r²SCAN+rVV10 gives the reaction Sb(CH3)3(g) → Sb(CH3)2* + CH3* (dissociative adsorption; Sb(CH3)2 goes to the Si rest atom and CH3 to the Si adatom) at an adatom and the nearest rest atom (bare Si and bare Si) on clean Si(111)-(2×2) with adatoms (cell cross-section 1.54 nm² parallel to the surface) a transition-state interatomic distance of the Sb–Si bond made in the reaction of 2.76 Å, a transition-state interatomic distance of the C–Si bond made in the reaction of 2.63 Å, a TS bond length of the Sb–C bond that is cleaved of 2.42 Å and a lower bound on the TS imaginary frequency of 256 cm⁻¹.